Calculated properties

The reaction MoOF4 → MoF4* + O* at a full inhibitor layer of aniline (bound by aniline → C6H6N* + ½ H2; 2.0 per nm²) on pristine W(110) (1.48 nm² cell) was studied in r2SCAN+rVV10, where its Bader charge on the reacting Mo atom in the transition state equals 1.74 e and its Bader charge on the reacting O atom in the transition state equals -1.15 e.

The reaction Hf(NMe2)4 → Hf(NMe2)3* + NMe2* (Hf(NMe2)4 = tetrakis(dimethylamido)hafnium) at a full inhibitor layer of (dimethylamino)trimethylsilane (bound by SiMe3(NMe2) → SiC5H14N* + ½ H2; 2.0 per nm²) on pristine Mo(110) (1.54 nm² cell) was studied in r2SCAN+rVV10 (remark: the inhibitors move aside, over an unknown barrier), where its Bader charge on the reacting Mo atom in the transition state equals 0.14 e, its Bader charge on the reacting Hf atom in the transition state equals 2.33 e and its Bader charge on the reacting N atom in the transition state equals -1.18 e.

The reaction MoOCl3* + H2 → MoHCl3(OH)* (with further changes of bonds) on amorphous HfO2 with 6.7 OH per nm², carrying the product of MoOCl4 → MoOCl3* + Cl* (1.19 nm² cell) was studied in r2SCAN+rVV10 (remark: one patch of a glass that a learned potential made; other bonds change too; the precursor's own reaction is doubtful; the reference surface relaxed to a lower form), where its Bader charge on the reacting Mo atom in the transition state equals 2.46 e and its Bader charge on the reacting O atom in the transition state equals -0.88 e.

Within r2SCAN+rVV10, the reaction Mo(NtBu)2(NMe2)* + H2 → MoH(NtBu)(NHtBu)(NMe2)* on methylated amorphous SiO2 (a model of SiOCH), with 2.8 Si-CH3 and 1.4 OH per nm², carrying the product of O-H* + Mo(NtBu)2(NMe2)2 → O-Mo(NtBu)2(NMe2)* + HNMe2 (1.45 nm² cell) (remark: one patch of a glass that a learned potential made; the reference surface relaxed to a lower form; the slab may have a lower form) is found to have a Bader charge on the reacting Mo atom in the transition state of 2.35 e and a Bader charge on the reacting N atom in the transition state of -1.20 e.

The reaction Mo(cht)(CO)2* + H2 → Mo(cht)(CO)(H2)* + CO on amorphous Si3N4 slab with coverages of 4.3 NH2 nm⁻² and 4.3 NH nm⁻², holding the Mo(cht)(CO)2 fragment left when Mo(cht)(CO)3 loses CO (1.16 nm² cell) was studied in r2SCAN+rVV10 (remark: one patch of a glass that a learned potential made; the slab has a lower form), where its Bader charge on the reacting Mo atom in the transition state equals 1.36 e and its Bader charge on the reacting C atom in the transition state equals 1.00 e.

The reaction MoOF5* + H2 → MoHOF4* + HF on amorphous Al2O3 with 7.2 OH per nm², carrying the product of MoF6 → MoF5* + F* (with one of the surface's O pulled off it and onto the Mo in the product's settled form, so that the unit has no bond to the surface) (1.11 nm² cell) was studied in r2SCAN+rVV10 (remark: one patch of a glass that a learned potential made; the precursor's own reaction is doubtful; the slab has a lower form), where its Bader charge on the reacting Mo atom in the transition state equals 2.90 e and its Bader charge on the reacting F atom in the transition state equals -0.67 e.

The reaction MoO2Cl* + H2 → MoHOCl(OH)* on hydroxylated monoclinic ZrO2(-111), with 4.5 bridging OH per nm², carrying the product of O-H* + MoO2Cl2 → O-MoO2Cl* + HCl (1.33 nm² cell) was studied in r2SCAN+rVV10 (remark: the precursor's own reaction is doubtful), where its Bader charge on the reacting Mo atom in the transition state equals 2.61 e and its Bader charge on the reacting O atom in the transition state equals -1.10 e.

The ligand transfer O* + COF2 → O-COF* + F*, which hands F to a top Mo atom (originally bonded to 6 O) on MoO3(010) (α phase, bare surface) (1.29 nm² cell) was studied in r2SCAN+rVV10 (remark: the slab may be too thin), where its Bader charge on the reacting Mo atom in the transition state equals 2.84 e, its Bader charge on the reacting O atom in the transition state equals -0.81 e, its Bader charge on the reacting C atom in the transition state equals 2.30 e and its Bader charge on the reacting F atom in the transition state equals -0.61 e.

Within r2SCAN+rVV10, the reaction MoO2Cl* + H2 → MoHO2* + HCl on amorphous WO3 with 4.1 OH per nm² (a model of tungsten's native oxide), carrying the product of O-H* + MoO2Cl2 → O-MoO2Cl* + HCl (1.46 nm² cell) (remark: one patch of a glass that a learned potential made; the precursor's own reaction is doubtful) is found to have a Bader charge on the reacting Mo atom in the transition state of 2.58 e and a Bader charge on the reacting Cl atom in the transition state of -0.48 e.